Calculated properties

evGW0@r2SCAN gives tetragonal CsAuSe2 in No. 127 (at 1.5 GPa) a calculated band gap of 2.21 eV.
r2SCAN+rVV10 predicts that trigonal SnPbC2 in No. 156 has a density of states N(E) averaged over approximately E_F ± 0.4 eV of 0.149 states/eV per atom.
r2SCAN meta-GGA gives tetragonal RbAgC2 in No. 131 a polycrystalline shear modulus in the Voigt-Reuss-Hill approximation of 12.03 GPa, a VRH Young's modulus of 31.27 GPa, a C11 of 151.9 GPa, a C12 of 4.70 GPa and a C13 of 6.90 GPa.
DSH gives tetragonal Sr5Bi2OTe in No. 123 a calculated min. direct gap of 1.429 eV.
r2SCAN meta-GGA gives monoclinic NiIr2Se4 in No. 12 (-0.8% uniaxial strain along [001]) a calculated band gap of 0.00 eV.
sX-LDA gives tetragonal HgS in No. 136 (remark: doubtful: it includes the strain energy of another functional's geometry) an energy per atom referenced to the R3m structure of 35.88 meV/atom.
HSE06 hybrid DFT gives BaSiO3 in R-3m (+1.5% biaxial strain in the (0001) plane, other dimensions held) a calculated min. direct gap of 5.248 eV, a hole eff. mass (directional harmonic avg.) of 1.804 m₀ and an average in-plane stress (tensile positive) of 5.131 GPa.
r2SCAN meta-GGA gives triclinic Hf12Te3S in No. 1 (+1.2% biaxial strain in the (001) plane) a cell volume per atom of 21.6 Å³/atom.
HSE06 hybrid DFT predicts that MoO2 in Fm-3m has a calculated band gap of 2.61 eV.
r2SCAN meta-GGA gives SnGeSi7C3 in Cm (-1.5% biaxial strain in the (001) plane) a density of states N(E) averaged over approximately E_F ± 0.4 eV of 0.158 states/eV per atom, a strain energy per atom of 4.991 meV/atom and an average in-plane stress (tensile positive) of -3.378 GPa.
r2SCAN meta-GGA predicts that orthorhombic Al3P2As in No. 71 has a calculated band gap of 0.00 eV.
Stillinger-Weber (force field) predicts that zincblende ZnSe in No. 216 (+2.4% shear strain between [110] and [001]) has a strain energy per atom of 1.242 meV/atom and a shear stress of 0.732 GPa.